Computed values

Crystal & Case & Method & Remark & Final-state energy with products adsorbed, relative to reactants at infinite separation [eV] \\
\hline
amorphous MoO3 with 4.1 OH per nm² (a model of molybdenum's native oxide) & reaction Hf(MeCp)2Me2 → C14H19Hf* + H* (by C-H scission; Hf(MeCp)2Me2 = dimethylbis(methylcyclopentadienyl)hafnium), 1.46 nm² cell & HSE06-D3(BJ)//r2SCAN+rVV10 & not checked against measurements; one patch of a glass that a learned potential made & -1.66 \\